Simulation summary

Task: estimate the HSE06-D3(BJ)//r2SCAN+rVV10 result for the etch step Cl2(g) → Cl (held as an anion, near the surface but with no covalent bond to it) + Cl (on its neighbour Si and a further Si), with the surface's Si-Si parted (the first reaction of Cl2 near the Si-Si back bond of (*Si)3SiCl) on Cl-terminated Si(111) with one Cl per top-layer Si atom (1.15 nm² cell) (remark: r2SCAN+rVV10 missed its lab check on barriers; another bond may react more easily).
Answer: reaction barrier with respect to the adsorbed reactant 1.77 eV, relative energy of the transition state, with the separated reactants as zero 1.61 eV, reverse activation energy 0.12 eV and overall barrier (largest rise from any state to a later one) 1.77 eV

Q: What does RPBE//r2SCAN+rVV10 give for the reaction Mg-O-H* + Hf(NMe2)4 → Mg-O-Hf(NMe2)3* + HNMe2 (next cycle's ligand exchange; following O-H* + MgCp2 → O-Mg(C5H5)* + CpH and then O-Mg(C5H5)* + H2O → O-Mg(OH)* + CpH; the grafted Mg is bonded to two O and one OH of the surface) on α-cristobalite SiO2(101) surface with a single-silanol density of 4.9 nm⁻² (1.63 nm² cell) (remark: r2SCAN+rVV10 missed its lab check on barriers; a barrierless path may exist; a lower path may exist; other bonds change too; the reference surface relaxed to a lower form)?
A: The activation energy with respect to the adsorbed reactant is -0.11 eV.